DFT results

A (010)-oriented surface of monoclinic MgCd2STe2 (space group Cm) (6.6 Å slab) was studied in HSE06, where its mean distance to the closest neighbouring atom equals 2.564 Å, its extent of the slab's atomic coordinates along the surface normal equals 4.973 Å and its minimum distance between any two atoms equals 2.368 Å. Within r²SCAN, a (110)-oriented surface of monoclinic BaCuSn (space group C2/m) (8.3 Å slab) is found to have a mean distance to the closest neighbouring atom of 2.728 Å, an extent of the slab's atomic coordinates along the surface normal of 7.177 Å and a minimum distance between any two atoms of 2.481 Å. A (11-20)-oriented surface of trigonal Li2SrSe2 (space group P-3m1) (6.4 Å slab) was studied in HSE06, where its mean distance to the closest neighbouring atom equals 2.626 Å, its extent of the slab's atomic coordinates along the surface normal equals 4.269 Å and its minimum distance between any two atoms equals 2.489 Å. A (11-20)-oriented surface of trigonal RbKZn2P2 (space group P-3m1) (6.1 Å slab) was studied in r²SCAN, where its mean distance to the closest neighbouring atom equals 2.586 Å, its extent of the slab's atomic coordinates along the surface normal equals 4.984 Å and its minimum distance between any two atoms equals 2.192 Å.